Q: What does DFT-HSE06 give for a C atom (bonded to 1 H at 1.08 Å and 3 C at 1.62 to 1.66 Å; 1.2 Å from the defect's centre; 0.9 Å into the 4H-SiC from the interface at the Si face (0001) of 4H-SiC) at a regular C-C bond with added 2 F (charge -2; 0.2 Å into the amorphous SiO2 from the interface at the Si face (0001) of 4H-SiC) in a stack of SiO2 on the polar faces of 4H-SiC (model 4) (remark: one small model of the interface; the passivant doesn't stay bonded at the defect)?
A: The IAO atomic charge of carbon in the electronic ground state is -0.10 e.